DFT results

## clean Si(100)-p(2×2) with buckled dimers, one impact of a neutral 15 eV Ar atom, incident along the normal, aimed at a point 0.1 Å from the middle of the widest gap between the top atoms, on a line that passes 2.00 Å from Si 1.4 Å below the top and 0.10 Å from Si 2.7 Å below the top, slab at 0 K, at the moment of the greatest force on the projectile
r2SCAN molecular dynamics results
remark: one trajectory, not a mean
force on the bombarding species: 11.9 eV/Å
distance r from the incident particle to the nearest Si atom: 1.82 Å
projectile depth below the topmost host atom (negative if above): 1.14 Å
kinetic energy (KE) of the impinging particle: 2.66 eV

## bare Pt(111) surface, one impact of a neutral 14.3 eV Xe atom, incident angle 45° (0° = normal), undeflected path 1.72 Å from one Pt and 1.99 Å from a second, both in the topmost layer, sample at 0 K, frame with the highest force on the projectile
r2SCAN molecular dynamics results
remark: one trajectory, not a mean
force on the bombarding species: 14.5 eV/Å
distance r from the incident particle to the nearest Pt atom: 2.11 Å
projectile depth below the topmost host atom (negative if above): -1.87 Å
kinetic energy (KE) of the impinging particle: 9.87 eV

## bare W(100) surface, one impact of a neutral 25 eV He atom, incident along the normal, on a line that passes 0.81 Å from W at the top and 1.67 Å from W 1.5 Å below the top, slab at 0 K, at the moment of the greatest force on the projectile
r2SCAN molecular dynamics results
remark: one trajectory, not a mean
force on the bombarding species: 69.6 eV/Å
distance r from the incident particle to the nearest W atom: 1.06 Å
projectile depth below the topmost host atom (negative if above): 0.79 Å
kinetic energy (KE) of the impinging particle: 0.29 eV

## HfO2(-111) (monoclinic, fluorinated, 18.3 F/nm²), one impact of a neutral 25 eV H atom, incident along the normal, on a line that passes 1.14 Å from F 1.0 Å above the top and 1.30 Å from Hf 0.5 Å below the top, slab at 0 K, at the moment of the greatest force on the projectile
r2SCAN molecular dynamics results
remark: one trajectory, not a mean
force on the bombarding species: 100.4 eV/Å
distance r from the incident particle to the nearest O atom: 0.58 Å
kinetic energy (KE) of the impinging particle: 8.79 eV